Simulation summary

compound	case	functional	remark	uncorrected reaction energy for adding oxygen to the stoichiometric interface from O2 at 0 K [eV per O added]
(0001)-oriented wurtzite Al0.67Sc0.33N between short-circuited titanium-terminated TiN(111) electrodes	8 cation planes thick, ordered alloy with zigzag chains of the rarer cation, rock-salt TiN strained to fit the film, single domain, with 1/3 O added for each outermost cation at its top interface, polarized toward the top interface	PBEsol on r2SCAN+rVV10 geometries	not checked against measurements; the electrode is strained by up to 5.6%; includes any change in the interface's reconstruction	-4.86